With PBEsol with a finer k-mesh on r²SCAN+rVV10 geometries, we obtain for a shorted metal-ferroelectric-metal structure of Pca2_1 Hf0.5Zr0.5O2(001) with Ti-terminated TiN(111) as top and bottom electrodes (8 cation planes thick, ordered alloy, rock-salt TiN strained to fit the film, abrupt single-domain model, polarization counted from cubic fluorite, with W in place of the metal of the electrode's first plane at its top interface, at the bottom electrode) (remark: the same calculation in r2SCAN+rVV10 missed its lab check; includes any change in the interface's bonding) a change in the interfacial barrier E_C − E_F on ferroelectric switching (P away from minus toward the electrode) of 0.49 eV.